Calculated properties

Compound & Symmetry & Case & Method & Remark & Substitution energy [eV] \\
\hline
Al$_{6}$InP$_{4}$As$_{3}$ & R3m & substitutional Ge impurity at the P site (site 3 of 4), 1 in 12 & revTPSS & doubtful: it includes the strain energy of another functional's geometry & 2.0 \\
monoclinic disilver carbonate & - & substitutional Ge impurity at the C site, 1 in 6 & r2SCAN & - & 0.1 \\
InGaAlP3 & Pm & Sb substituting for Ga (site 1 of 2), 1 in 4 & PBEsol & doubtful & 2.4 \\
ordered In$_{0.5}$Al$_{0.5}$S & C2/m & substitutional Cl impurity at the S site (2-fold site), 1 in 16 & r2SCAN & - & -0.3 \\